According to hybrid DFT (HSE06), L12 Co3Pt has a bulk modulus of 107 GPa.
At the DFT (PBEsol) level, Ti2IrCu5 (C222) shows a bulk modulus of 183 GPa.
At the SevenNet-l3i5 (machine-learned potential) level, CsTlIn2I4 (P2/m) shows a bulk modulus of 11 GPa.
At the vdW-DF2 level, RbAgF2 (R-3m) shows a bulk modulus of 25 GPa.
At the DFT (PBEsol) level, trigonal AsB3PSb (P3m1, #156) shows a bulk modulus of 132 GPa.
At the DFT (PBEsol) level, rhombohedral BiInTe2 (R-3m, #166) shows a bulk modulus of 38 GPa.
According to DFT (PBEsol), cubic C8PbSi7 (F-43m, #216) has a bulk modulus of 201 GPa.
According to PET-OMat-S+D3(BJ) (machine-learned potential), orthorhombic CaMgP2Sr (Cmc2_1, #36) has a bulk modulus of 48 GPa.